DFT results

## hcp Os(0001) on hexagonal Ru(0001)
r2SCAN+rVV10 results
work of separation W_sep: 6.74 J m⁻²
minimum interfacial distance: 2.65 Å
interfacial contact potential: 0.382 eV

## rhombohedral NaRhO2(0001) grown on rhombohedral GaF3(01-12)
r2SCAN+rVV10 with HSE06 band edges results
VBO (NaRhO2 relative to GaF3): 6.18 eV
CBO (NaRhO2 relative to GaF3): 1.67 eV

## AuCu3-type TmIn3(100) on CdSb-type ZnAs(100)
r2SCAN+rVV10 results
minimum interfacial distance: 2.72 Å
interface dipole potential: -1.22 eV

## rock-salt NdSb(100) on tetragonal SnO2(100)
r2SCAN+rVV10 results
minimum interfacial distance: 2.37 Å
interface dipole potential: -1.88 eV

## a-Al2O3 covered by Ir3Sb
r2SCAN with HSE06 band edges results
remark: a learned potential made the glass; doubtful
barrier height ΦBp: 3.69 eV

## rhombohedral Bi2Te3(0001) grown on trigonal TiS2(0001)
r2SCAN+rVV10 with HSE06 band edges results
VBO (Bi2Te3 relative to TiS2): 0.137 eV
CBO (Bi2Te3 relative to TiS2): -0.216 eV

## tetragonal CuAlS2(110) on kesterite Cu2ZnSnS4(100)
r2SCAN+rVV10 results
work of separation W_sep: 0.642 J m⁻²
minimum interfacial distance: 2.14 Å
interface dipole potential: 0.509 eV

## tetragonal HgI2(001) on tetragonal CdSnAs2(100)
r2SCAN+rVV10 results
work of separation W_sep: 0.384 J m⁻²
minimum interfacial distance: 2.55 Å
interface dipole potential: 0.490 eV

## P42/nmc ZrO2(101) on F-43m BP(111)B, fit 2
r2SCAN+rVV10 results
work of separation W_sep: 1.41 J m⁻²
minimum interfacial distance: 1.62 Å
interface dipole potential: -1.96 eV

## Fm-3m Pt(110) on P63/m Nb3Se4(10-10)
r2SCAN+rVV10 results
work of separation W_sep: 2.38 J m⁻²
minimum interfacial distance: 2.42 Å
interfacial contact potential: 1.83 eV

## YOI on HfSSe
r2SCAN+rVV10 with HSE06 band edges results
remark: this method failed a lab check: barrier for holes
VBO (HfSSe relative to YOI): 0.658 eV

## gupeiite (triiron silicide)
r2SCAN results
bulk modulus: 176 GPa

## tetragonal BiOBr(001) on hexagonal PrBr3(10-11)
r2SCAN+rVV10 results
work of separation W_sep: 0.211 J m⁻²
minimum interfacial distance: 3.49 Å
interface dipole potential: -0.360 eV

## trigonal CuScS2(11-20) grown on cubic Si(111)
r2SCAN+rVV10 with HSE06 band edges results
VBO (CuScS2 relative to Si): -0.725 eV
CBO (CuScS2 relative to Si): 0.00784 eV

## cubic V3Sb(100) on rock-salt HoS(100)
r2SCAN+rVV10 results
work of separation W_sep: 1.91 J m⁻²
minimum interfacial distance: 2.35 Å
interfacial contact potential: 1.13 eV

## P-4m2 HgCdTe2(001) [zincblende (100)] on P63/mmc LiO(10-12)
r2SCAN+rVV10 results
work of separation W_sep: 0.587 J m⁻²
minimum interfacial distance: 2.42 Å
interface dipole potential: 0.350 eV